Calculated properties

With a learned potential, on a structure that the potential relaxed and DFT didn't, we obtain for HfNiRh<sub>2</sub>In<sub>2</sub> (space group Cmmm) a MLIP-relaxed volume (no DFT relaxation) of 16.12 Å3/atom, a MLIP formation energy (MLIP-relaxed structure, no DFT relaxation) of -0.567 eV atom⁻¹ and a MLIP energy above competing phases (MLIP-relaxed structure, no DFT relaxation) of 96 meV/atom.
With a learned potential, on a structure that the potential relaxed and DFT didn't, we obtain for Ta<sub>2</sub>Ni<sub>3</sub>P (space group P6<sub>3</sub>/mmc) a MLIP-relaxed volume (no DFT relaxation) of 12.57 Å3/atom, a MLIP formation energy (MLIP-relaxed structure, no DFT relaxation) of -0.460 eV atom⁻¹ and a MLIP energy above competing phases (MLIP-relaxed structure, no DFT relaxation) of 155 meV/atom.
Calculations on NiZnAs (space group F-43m) with a learned potential, on a structure that the potential relaxed and DFT didn't yield a MLIP-relaxed volume (no DFT relaxation) of 14.71 Å3/atom, a MLIP formation energy (MLIP-relaxed structure, no DFT relaxation) of -0.283 eV atom⁻¹ and a MLIP energy above competing phases (MLIP-relaxed structure, no DFT relaxation) of 11 meV/atom.